DFT results

Q: What does r²SCAN give for interstitial H near the interfaces of the Si(001)/SiO2/ZrO2 stack (interface 2 (first one between SiO2 and ZrO2), 0.4 Å into a-ZrO2, bonded to 1 O (charge +1) or 2 Zr (charge -1)) (remark: one site in one model; includes a wider rearrangement of the stack; its depth differs with its charge; the same calculation in HSE06 missed its lab check)?
A: The thermodynamic transition level ε(+1/-1) relative to the Si valence band maximum is 0.29 eV.

Task: estimate the RPBE on r2SCAN geometries result for Mn_{Ti} in titanium diboride (No. 191) (Δμi ≤ 0 and vacancy E_f ≥ 0 as the only bounds on the rich limits, no limits from other compounds) (remark: not checked against measurements; may not be converged with the cell's size).
Answer: dissolution energy of Mn from bulk Mn (Ti-rich) 2.89 eV and dissolution energy of Mn from bulk Mn (B-rich) -0.22 eV

Q: What does r2SCAN+rVV10 give for AlInS2Se in a single α-In2Se3-type layer with bottom-up stacking S, Al, Se, In, S (polar structure (tetrahedral metal below), homogeneous reversal with the lattice fixed, starting from tetrahedral metal below and octahedral above, s is the all-atom path length) (remark: not checked against measurements)?
A: The z of the middle anion minus the mean metal z at s = 0.36 Å is 0.24 Å, the z of the middle anion minus the mean metal z at s = 0.72 Å is 0.21 Å, the z of the middle anion minus the mean metal z at s = 1.09 Å is 0.17 Å, the z of the middle anion minus the mean metal z at s = 1.45 Å is 0.10 Å, the z of the middle anion minus the mean metal z at s = 1.81 Å is 0.03 Å and the z of the middle anion minus the mean metal z at s = 2.19 Å is -0.06 Å.

Task: estimate the HSE result for the (Si_{Zr}–Si_{Zr}) defect complex in baddeleyite (zirconia) (charge +1, spin 1/2, about C1 symmetry, nucleus: Zr with 7 O at 2.05 to 2.26 Å, 2.21 Å from the atom with the most spin) (remark: the isotropic part is numerically unsure by about 3 MHz; the isotropic part lacks core polarization).
Answer: ⁹¹Zr isotropic hyperfine coupling constant 11.1 MHz

Task: estimate the r2SCAN+rVV10 result for the reaction F* + H* → HF(g) (recombinative desorption) at facing atoms of two dimer rows (Si-F and Ge-H) on otherwise uncovered silicon (001) surface with 2×1 periodicity (surface supercell of 2.36 nm²) (remark: a bare dimer is flat rather than buckled in some state; a state with two lone dangling bonds may have a lower, spin-polarized form).
Answer: zero-point energy correction to the reaction energy to the separated products -0.04 eV

Q: What does RPBE at r2SCAN's lattice give for the (H_{i}–Al_{Ge}) defect complex in rutile germanium dioxide (No. 136) (charge 0, C1 symmetry, local vibrational mode: the 2nd highest of 4, a bend or wag of H across its bond to O)?
A: The harmonic frequency ω is 1245 cm⁻¹.

Q: What does PBEsol ΔSCF on r2SCAN+rVV10 geometries give for a surface O atom (bonded to Hf, and to Si of the adsorbate; accepting an H bond from O; 1.2 Å below the adsorbate-free surface's top heavy atom) beside intact adsorbed SiCl2 on amorphous HfO2 with 6.7 OH per nm² (coverage 0.84 per nm²) (remark: its lab check passed, but had no case like this; one small patch, and a learned potential made the glass; a bond of the surface opens)?
A: The EB(O 1s) (adsorbate-free surface E_vac = 0, calibrated to one experimental line) is 535.01 eV and the ΔEB(O 1s) relative to the substrate line is 0.50 eV.

Task: estimate the r²SCAN result for the (Na_{i}–Au_{Si}) defect complex in silicon-I (net spin moment: 0 μB for charge 0, 1 μB for charge -1, metastable defect configuration for charge 0) (remark: the spin is unsure; this method missed its lab check).
Answer: E(-/0) - E_VBM 0.54 eV and E_CBM - E(-/0) 0.23 eV

Task: estimate the r2SCAN with HSE06 band edges result for Fe_{i} in ferroelectric lithium niobate (atoms exchanged with reservoirs of the pure elements) (remark: a lower state may be missing; the guest may have taken a host atom's site; not checked against measurements).
Answer: defect formation energy at mid-gap -1.73 eV and defect charge state q (EF at midgap) 3 e

Task: estimate the HSE06 at r2SCAN's lattice result for N on O's site next to N on O's site in rhombohedral LaAlO3 (R-3c) (charge +3, C1 symmetry).
Answer: length of the defect's N-N bond 1.171 Å

Task: estimate the r²SCAN result for V at the Cu(111)/3C-SiC(111) coincidence interface with Si-terminated SiC (interfacial solute density of one atom per 0.72 nm², 13:9 surface cells in coincidence at 13.9°, SiC side strained by -1.4% and -1.4%) (remark: not checked against measurements; an idealized interface, with no sites tried inside the SiC).
Answer: E_seg,min (from a bulk Cu substitutional site, negative if bound) -0.91 eV

Task: estimate the r2SCAN with half a core hole result for an O atom (neighbours In at 2.03 Å (which has 4 O), In at 2.23 Å (5 O), In at 2.30 Å (6 O), In at 2.32 Å (6 O)) in amorphous ternary oxide containing indium and zinc in a mole ratio of 1 to 1 (quenched, defect-free, sample ID 6, 1 eV broadening applied, energy calibrant: measured ZnO peak) (remark: not checked against measurements; a learned potential made the glass).
Answer: O K-edge σ_abs at peak 1 of 5 0.74 Mb, X-ray absorption cross-section σ at the 2nd of 5 O K-edge peaks 0.77 Mb, peak absorption cross section σ_peak at the oxygen K edge (3rd peak out of 5) 0.88 Mb, photoabsorption cross-section σ at O K-edge peak 4 of 5 0.71 Mb and photoabsorption cross-section σ at O K-edge peak 5 of 5 0.44 Mb

Task: estimate the r2SCAN-D4//ωB97X-D3(BJ) result for the product-side complex in the gas-phase protolytic ligand exchange PtF6 + N2H4 → Pt(NH2NH)F5 + HF (spin triplet) (remark: not checked against measurements; strong spin-orbit coupling is left out).
Answer: enthalpy minus the summed enthalpies of the isolated reactants, all at 298 K -319.2 kJ/mol

Task: estimate the GGA-PBEsol result for adsorbed Zn cluster of size n = 2 on Cu(111) (without surface reaction) (remark: the same calculation in r2SCAN+rVV10 missed its lab check).
Answer: energy change on going from the flat-lying to the heaped or upright form 0.86 eV

Q: What does HSE06 ΔSCF on r2SCAN geometries give for a random atom in In-Ga-Zn oxide (amorphous, 1:1:4 metal atomic ratio) (defect-free) (remark: not checked against measurements; a learned potential made the glass)?
A: The maximum ΔEB(In 3d) over 12 sites, referenced to the mean for In in the defect-free film is 0.36 eV, the dispersion (1 s.d.) of indium 3d core-level shifts among 12 sites is 0.21 eV, the In 3d BE shift vs. the defect-free film's In mean (average of the 9 sites with 5 O as bonded neighbors) is -0.03 eV, the In 3d BE shift vs. the defect-free film's In mean (average of the 3 sites with 6 O as bonded neighbors) is -0.09 eV, the mean O 1s core-level binding-energy shift over 48 sites (relative to the O mean in the defect-free film) is -0.03 eV and the ΔBE(O 1s) relative to the O mean in the defect-free film (min of 48 sites) is -0.67 eV.

Task: estimate the ωB97X-D3(BJ) result for the gas-phase ligand exchange MoOCl4 + Ga(CH3)3 → MoO(CH3)Cl3 + Ga(CH3)2Cl.
Answer: length of the newly formed Mo–C bond in the first product 2.16 Å, Mayer bond order of the first product's new molybdenum–carbon bond 1.03, Hirshfeld stockholder charge on the first product's molybdenum atom 0.81 e, r_Ga–Cl (new bond in product 2) 2.17 Å, Mayer bond order of the new Ga-Cl bond in the second product 1.04 and charge on the gallium centre in the second product by Hirshfeld partitioning 0.53 e

Q: What does optB88-vdW//rev-vdW-DF2 give for SiH3CH3/C54-TiSi2(131) (Si/Ti-terminated, axis convention a < b < c) (remark: the same calculation in rev-vdW-DF2 missed its lab check on binding energies)?
A: The Gibbs free energy change on adsorption (harmonic) at 200 °C and 10 Pa is 0.10 eV, the Gibbs free energy change on adsorption (harmonic) at 300 °C and 10 Pa is 0.34 eV and the Gibbs free energy change on adsorption (harmonic) at 400 °C and 10 Pa is 0.58 eV.

Task: estimate the rev-vdW-DF2 result for Al(EtCp)Cl2 adsorbed on Al-terminated Ni2Al3(10-11) (remark: this method missed its lab check).
Answer: adsorption energy, with more negative values meaning stronger binding -2.52 eV and formation energy relative to Al(s), CH4(g), HCl(g) and H2(g) 2.20 eV

Task: estimate the HSE result for Hg on Ge's site in diamond-cubic Ge (Fd-3m) (at the measured lattice, charge -1, spin 1/2, about Cs symmetry, nucleus: Ge with 4 Ge at 2.44 to 2.46 Å, 6.23 Å from the atom with the most spin, mean of 2 alike) (remark: probably depends on the cell's size; sensitive to the k-mesh).
Answer: net unpaired spin inside the atomic Voronoi polyhedron 0.031 electrons, Ns↑ − Ns↓ in the atom's PAW sphere 0.002 electrons, p-orbital spin population in the atom's PAW sphere 0.018 electrons and d-orbital spin population in the atom's PAW sphere 0.001 electrons

Q: What does HSE give for oxygen-vacancy–fluorine complex near the interface of an amorphous HfO2 film on amorphous SiO2 (2.0 Å deep in a-HfO2, measured from interface 1) (remark: one site in one model; the defect moves or rebonds away from this site; a lower structure may be missing; not checked against measurements)?
A: The binding energy of F relative to a free F atom (positive if bound), Fermi level at the VBM of amorphous HfO2 is 2.68 eV and the energy required to remove the F atom to a free atom, with the Fermi level at midgap of amorphous HfO2 is 5.46 eV.

Task: estimate the PBEsol ΔSCF on r2SCAN+rVV10 geometries result for an O atom (in C2H3O2; bonded to C, and to Si of the surface; one of 2 alike) of reacted acetic acid (split into C2H3O2 (on Si) and H (on N)) on clean β-Si3N4(10-10) surface (surface coverage 0.76 nm⁻²) (remark: not checked against measurements; other products may be lower; less sure, as electrons probably drifted into a level that the hole pulls down).
Answer: O 1s core-electron binding energy shift (ΔCEBE) relative to O bound to C in an isolated AcOH molecule 2.00 eV

Task: estimate the r2SCAN + T-matrix and Boltzmann transport result for Ni_{Al} in B3 aluminum arsenide (neutral defect with 3 unpaired electrons) (remark: this method missed its lab check; leaves out scattering by the defect's spin or reorientation).
Answer: critical defect concentration for a 10% drop in κL at 300 K 1e+19 per cm³ and critical defect concentration for a 50% drop in κL at 300 K 1.5e+20 per cm³

Q: What does r²SCAN give for hafnium nitride (No. 225) (under uniaxial tension along [110], all other stress components relaxed)?
A: The transverse strain along [001] at 1% tensile strain is -0.1 %, the transverse strain along [001] at 2.5% tensile strain is -0.3 %, the transverse strain along [001] at 5% tensile strain is -0.6 %, the transverse strain along [001] at 7.5% tensile strain is -1.0 %, the transverse strain along [001] at 10% tensile strain is -1.5 % and the transverse strain along [001] at 12.5% tensile strain is -1.9 %.

Task: estimate the rev-vdW-DF2 result for an ordered monolayer of the carboxylic acid C12H25NO2 (R-COOH → RCOO* + H*, R = 11-aminoundecyl, H* on a surface anion) on clean wurtzite ZnO(10-10) slab (surface density 4.47 molecules per nm², 3 in each cell) (remark: this kind of calculation missed its lab check; such changes were mostly too negative).
Answer: vacuum level shift ΔE_vac on coating, excluding band bending -1.08 eV